DFT results

| formula | space group | system | functional | remark | result |
|---|---|---|---|---|---|
| Si₄O₅N₂ glass | - | one Ne atom, at one cell's bottleneck, in a ring of 7 Si, 3 N and 4 O atoms, centred 2.17 Å from the nearest atom of the undisturbed glass, closest contact Ne to O 2.34 Å | PBE0-D3(BJ) on r²SCAN+rVV10 geometries | not checked against measurements; a learned potential made the glass; the top is approximate, as no saddle converged | permeation activation energy E_P (maximum along the most favorable pathway through the glass, measured from the free gas) 0.91 eV; energy barrier for diffusion along the easiest path through the glass (highest point minus lowest-energy site) 0.95 eV |
| a-InGaZnO (In:Ga:Zn = 3:1:1) | - | O atom (neighbours Ga at 1.87 Å (which has 4 O), In at 2.20 Å (5 O), In at 2.26 Å (3 O), In at 2.43 Å (6 O); 3.08 Å from the defect) at an O vacancy (charge 0; the missing O was bonded to 2 In and 1 Zn; nearest metals In at 1.3 Å, In at 2.2 Å, Zn at 2.8 Å, Ga at 3.2 Å and In at 3.5 Å) | LAK with a full core hole on r²SCAN geometries | such values missed their lab check; a learned potential made the glass; includes a lasting rearrangement of the glass | change in oxygen K-edge X-ray absorption onset energy from that of the same atom without the defect -0.25 eV; O K-edge NEXAFS centroid shift referenced to the same atom without the defect -0.67 eV |
| rhombohedral ZnInGaO₄ (IGZO) | R3m, #160 | W_In defect, ordered model, charge +3, no free-carrier scattering, 1e20 defects/cm³, averaged over directions | PBEsol (partly with r²SCAN force constants) + T-matrix and Boltzmann transport | the same calculation in r2SCAN missed its lab check on dopants that give free carriers; the defect's scattering is probably a little low; the change in the bonds probably reaches beyond the atoms calculated; the real, disordered material conducts heat much less well | κ_ph at T = 200 K 22.3 W m-1 K-1; κ_ph at T = 400 K 11.4 W m-1 K-1; κ_ph at T = 600 K 7.79 W m-1 K-1 |
| sublimation 1/2 Ir2(C3H3N2)2(CO)4(s) → IrC5H3N2O2(g) (C3H3N2 has SMILES c1cn[n-]c1) | - | molecular crystal, space group Pnma, 4 formula units per primitive cell, hypothetical packing copied from the Rh analogue | r²SCAN-D4//rev-vdW-DF2 | the same calculation in rev-vdW-DF2 missed its lab check on differences between like compounds | ΔE_sub (static, no vibrations) 197.7 kJ mol⁻¹; enthalpy of sublimation at 298 K, estimated as the static sublimation energy minus 2RT 192.8 kJ mol⁻¹ |
| pseudomorphic Ag overlayer on single-layer WSe₂ | - | - | r²SCAN+rVV10 | - | film strain from lattice mismatch, own FCC (111) reference (+ = tensile, − = compressive) 14.4 % |
| amorphous Ga2O3 | - | O atom (neighbours Ga at 1.86 Å (which has 4 O), Ga at 1.86 Å (3 O), Ga at 1.90 Å (4 O); 3.14 Å from the defect) at an O vacancy holding one H (charge 0; as H on metal; the missing O was bonded to 3 Ga; nearest metals Ga at 1.6 Å, Ga at 1.8 Å, Ga at 2.0 Å, Ga at 3.2 Å and Ga at 3.4 Å) | HSE06 on r²SCAN geometries | not checked against measurements; a learned potential made the glass; this form is never the stable one in HSE06 | Fermi contact coupling A_iso of ¹⁷O -58.7 MHz; smallest-magnitude principal value of the ¹⁷O hyperfine tensor -50.5 MHz; oxygen-17 principal hyperfine parameter A of intermediate magnitude -50.7 MHz; oxygen-17 principal hyperfine parameter A of largest magnitude -74.8 MHz |
| L12 Au₃Cu | - | - | RPBE + Boltzmann transport with electron-phonon scattering | the same calculation in r2SCAN missed its lab check | ρ_ph(295 K) 5.21 uOhm cm; phonon-limited electron mean free path at 295 K, calculated as ρλ divided by the phonon-limited resistivity 19.8 nm |
| Ca-doped polar orthorhombic Hf₀.₅Zr₀.₅O₂ (Pca2₁) with Ca on 3.12% of cation sites and charge-compensating vacancies on 1.56% of O sites | - | (111) film at +2% biaxial strain, one quasi-random Zr16Hf15CaO63 cell, lowest unconstrained path found for polarization reversal in 32 formula units | r2SCAN | not checked against measurements | transition-state energy for polarization switching, relative to the initial polar state 24.8 meV per formula unit |
| Si (elemental silicon) | - | Ti_Si defect, charge -1, spin 1/2, about D2d symmetry, nucleus: Si with 4 Si at 2.36 Å, 6.66 Å from the atom with the most spin, mean of 8 alike | HSE06 | sensitive to the k-mesh; rough, as it's sensitive to the k-mesh; the isotropic part lacks core polarization | weakest principal silicon-29 hyperfine coupling -1.04 MHz; middle principal silicon-29 HFC value by magnitude -1.08 MHz; silicon-29 hyperfine interaction along the principal axis of strongest coupling -1.22 MHz |
| SnHF + H⁻ channel of DEA to gaseous SnH₂F | - | - | r²SCAN-D4//ωB97X-D3(BJ) | not checked against measurements | E_th (thermochemical, 0 K) 0.97 eV |
| the reaction Ti(N(CH3)2)4(g) + 3 Al(CH3)3(g) → Al3Ti(s) + 4 CH3NCH2(g) + 5/2 C2H6(g) + 4 CH4(g) | - | - | optB88-vdW//rev-vdW-DF2 | this method missed its lab check, putting depositions too far uphill | ΔE_elec of reaction 1.44 eV; ΔG_rxn (200 °C, each gas at 1 bar) -1.95 eV; ΔG_rxn (300 °C, each gas at 1 bar) -2.63 eV; ΔG_rxn (400 °C, each gas at 1 bar) -3.28 eV |
| oxygen vacancy in TaN(001)/a-SiO₂/TaN(001) stack with 4.0 extra O atoms per nm² | - | 2.0 Å from the electrode's outer plane at interface 2, at a site bonded to 1 Si + 1 Ta, 8.0×10¹³ per cm² | PBEsol | one site in one model | number of electrons transferred from the defect to the electrode (Bader) 0.27 |
| the gas-phase dissociative ionization e⁻ + TiF(NH2) → Ti(NH2)⁺ + F + 2 e⁻ | - | - | ωB97M-V//ωB97X-D3(BJ) | not checked against measurements | E_th (thermochemical, 0 K) 12.63 eV |
| the reaction CCHCHCHCCHCHC* → CHCHCHC* + CCHCHC* on Rh(111) precovered with 4.0 N per nm² | - | 1.01 nm² cell | harmonic transition-state theory on r²SCAN+rVV10//rev-vdW-DF2 | the same calculation in rev-vdW-DF2 missed its lab check on clean surfaces' barriers; the layer rearranges into a higher form than its reference, and a lower one may exist; the slab's lower magnetic state isn't used | 200 °C forward rate constant, log10(k/s⁻¹) -1.8; 300 °C forward rate constant, log10(k/s⁻¹) 0.9; 400 °C forward rate constant, log10(k/s⁻¹) 2.8; log10 of the reverse rate constant in s⁻¹ at 300 °C, per site at unit coverages 4.1 |
| one Sr atom on free-standing graphene with a divacancy whose 4 rim atoms are replaced by O | - | - | r²SCAN+rVV10 | not checked against measurements; the highest hop lies on one face, not in the crossing | trans-sheet penetration energy barrier measured from the as-landed position 1.50 eV |
| a-GaZnO (Ga:Zn = 1:1) | - | O atom (bonded to 1 Ga and 2 Zn; 3.47 Å from the defect) at an O vacancy holding two H (charge +2; as one H on metal and a hydroxyl; the missing O was bonded to 2 Ga and 1 Zn; nearest metals Ga at 1.7 Å, Ga at 2.1 Å, Zn at 2.2 Å, Zn at 3.3 Å and Zn at 3.5 Å) | HSE06 on r²SCAN geometries | such values missed their lab check; a learned potential made the glass | C_Q(¹⁷O) 5.66 MHz |
| tetragonal Al₅Ni₂Zr | I4/mmm, #139 | r2SCAN structure | PBEsol | - | ballistic-limit conductance per cross-sectional area, current crossing the (001) plane 0.308 ×10¹⁵ S/m²; ballistic-limit conductance per cross-sectional area, current crossing the (100) plane 0.514 ×10¹⁵ S/m²; ballistic-limit conductance per cross-sectional area, current crossing the (110) plane 0.525 ×10¹⁵ S/m²; ballistic-limit conductance per cross-sectional area, current crossing the (101) plane 0.502 ×10¹⁵ S/m²; ballistic-limit conductance per cross-sectional area, current crossing the (111) plane 0.518 ×10¹⁵ S/m² |
| bare m-HfO₂(-111) with adsorbed NH₂ | - | coverage 0.76 per nm², intact | r²SCAN+rVV10 | not checked against measurements | ΔE_ads (negative means binding) -1.36 eV |
| gaseous SiBrI | - | name: bromoiodosilylene | binary-encounter-Bethe (BEB) theory on Hartree-Fock orbitals with an ωB97M-V threshold | not checked against measurements | electron-impact ionization rate constant (Maxwellian EEDF, T_e = 2 eV) 6.1e-16 m³/s; electron-impact ionization rate constant (Maxwellian EEDF, T_e = 3 eV) 4.5e-15 m³/s; electron-impact ionization rate constant (Maxwellian EEDF, T_e = 5 eV) 2.5e-14 m³/s; electron-impact ionization rate constant (Maxwellian EEDF, T_e = 10 eV) 1.1e-13 m³/s |
| Pt(MeCp)Me3 adsorbed on W(110), with half a layer of O in threefold hollows (2×1) | - | coverage 0.88 per nm², intact | vdW-DF2 | not checked against measurements | ΔE_ads (negative means binding) -0.71 eV |
| a-InGaO (In:Ga = 1:1) | - | O atom (bonded to 2 In and 1 Ga; 2.85 Å from the defect) at an O vacancy holding one H (charge -1; as H on metal; the missing O was bonded to 1 In and 2 Ga; nearest metals Ga at 1.9 Å, Ga at 2.0 Å, In at 2.2 Å, In at 3.1 Å and Ga at 3.2 Å) | r2SCAN | such values missed their lab check; a learned potential made the glass; it may ionize in a larger cell; metals trap two of the electrons, and in HSE06 such forms are almost never as stable as charge +1 | C_Q(¹⁷O) 4.91 MHz; EFG tensor asymmetry 0.24 |
| diffusion of the pair of substitutional S and a vacancy on Al sites along the Σ5 (210)[001] symmetric tilt grain boundary in L12 Al3Sc | - | - | r2SCAN | not checked against measurements | ΔE_m ([001]) 1.44 eV; ΔE_m ([1-20]) 1.53 eV; lowest activation energy for migration along the boundary minus that in the bulk 0.04 eV; migration barrier in the easiest direction minus the bulk's, plus the segregation energy -2.30 eV |
| gaseous AlHI2 | - | name: hydridodiiodoaluminium | ωB97M-V without VV10//ωB97X-D3(BJ) | not checked against measurements | α_iso (static, electronic) 14.4 Å^3 |
| hydrogen interstitial close to the amorphous Al₂O₃/amorphous SiO₂ interface | - | 3.6 Å into the amorphous SiO2 from interface 2, bonded to 1 O at charge +1, bonded to 1 Si at charge -1 | HISS | one site in one model; the same calculation in HSE06 missed its lab check | thermodynamic charge-state transition energy (+1/-1) measured from the valence band top of amorphous Al₂O₃ 4.83 eV |
| clean (111) surface of platinum | - | one impact of a neutral 6.8 eV Xe atom, incident at 30° from the normal, on a line that passes 1.53 Å from Pt at the top and 1.72 Å from Pt at the top, slab at 0 K, depths below the host's highest atom, negative above it | r²SCAN molecular dynamics | one trajectory, not a mean | increase in potential energy at t = 122.6 fs 2.34 eV; increase in potential energy at t = 158.6 fs 2.40 eV; increase in potential energy at t = 218.6 fs 2.43 eV; increase in potential energy at t = 248.6 fs 2.42 eV; increase in potential energy at t = 278.6 fs 2.27 eV; increase in potential energy at t = 338.6 fs 1.37 eV |
| Si₄₄N₆₂H₂₆ model of a-SiN:H with 20% hydrogen content | - | reaction Si-H + NH3 → Si-NH2 + H2 of one molecule with one Si-H bond, at one 1.48 Å bond picked as typical, with the attacked Si bonded to H at 1.48, N at 1.73, N at 1.74 and N at 1.81 Å, and the leaving H to 1 Si, with the molecule beside it, before it reacts | r²SCAN+rVV10 | the glass is a bond-switching model | Bader effective charge of the Si being attacked 2.97 e; Bader charge on the leaving H atom -0.68 e; net atomic charge of the molecule's N from Bader analysis -1.27 e; net Bader charge on the transferring H 0.44 e |
| a-InZnO (In:Zn = 1:1) | - | In atom (bonded to 6 O; to 5 O without the defect; 2.87 Å from the defect) at an O vacancy holding two H (charge +2; as one H on metal and a hydroxyl; the missing O was bonded to 4 In; nearest metals In at 2.0 Å, In at 2.1 Å, In at 2.4 Å, In at 2.6 Å and In at 3.5 Å) | r2SCAN | not checked against measurements; a learned potential made the glass; without the cell's charged background, about 0.2 eV higher per unit of positive charge; with the core hole its sign may differ | initial-state In 1s binding energy relative to the average for indium in the defect-free film 0.43 eV; initial-state In 1s core-level binding energy shift relative to the same atom in the defect-free structure 0.18 eV |
| polar orthorhombic (Pca21) Hf0.5Zr0.5O2 with Ga on 6.25% of the cation sites and compensating vacancies on 1.56% of the O sites | - | (001) film at +2% biaxial strain, one quasi-random Hf15Zr15Ga2O63 cell, uniform polarization reversal with oxygen crossing the cation planes, through Pbcm | LDA | the same calculation in r2SCAN+rVV10 missed its lab check; real films switch at far lower fields | intrinsic switching field from the maximum slope of the energy path, forward 17.1 MV/cm; intrinsic coercive field from max. dE/dP along the path, backward switching 15.8 MV/cm |
| reaction Ir(EtCp)(cod)* → Ir(EtCp)* + cod* on Al/Ir-terminated IrAl(110) | - | cod: 1,5-cyclooctadiene | harmonic transition-state theory on RPBE//rev-vdW-DF2 | the path may rise further; only an estimate, as no saddle converged | log10 of the reverse rate constant in s⁻¹ at 300 °C, per site at unit coverages -11.5; log10 of the fraction of gas-phase collisions with the surface that lead to reaction at 300 °C -25.6 |
| MoOBr₂(ads) on Mo(321) | - | - | r²SCAN+rVV10//rev-vdW-DF2 | the same calculation in rev-vdW-DF2 missed its lab check; a pose with a barely broken bond is lower; some starts fell apart, so it may be short-lived | binding energy to the surface (negative if bound) -6.77 eV; formation energy relative to Mo(s), HBr(g), H₂O(g) and H₂(g) -5.98 eV |
| a-InGaZnO (In:Ga:Zn = 2:1:2) | - | Ga atom (neighbours O at 1.79, 1.86, 1.91 and 1.93 Å; nearest metal Zn at 2.88 Å; 3.27 Å from the defect) at interstitial H (charge 0; as H on metal; nearest metals Zn at 1.7 Å, Zn at 2.0 Å, In at 3.1 Å, Ga at 3.1 Å and Zn at 3.3 Å) | r2SCAN | a learned potential made the glass; the structure isn't a minimum in HSE06; this form is never the stable one in HSE06 | N_s↑ − N_s↓ in the atom's PAW sphere -0.002 electrons; p-orbital spin population in the atom's PAW sphere -0.002 electrons; d-orbital spin population in the atom's PAW sphere 0.001 electrons |
| Ta at the symmetric Σ11 (113)[1-10] tilt GB in face-centered cubic Ir | - | substituting for Ir, 2.72 solute atoms per nm² | PBEsol + spin-orbit coupling + Landauer transport | the same calculation in r2SCAN missed its lab check on pure metals' clean boundaries; may not be converged | solute contribution to the specific grain boundary resistance 0.154 fΩ m²; RA product 0.482 fΩ m²; mean probability of electron backscattering at the interface 48.3 %; area-normalised Landauer conductance, G/A 1.001 ×10¹⁵ S/m² |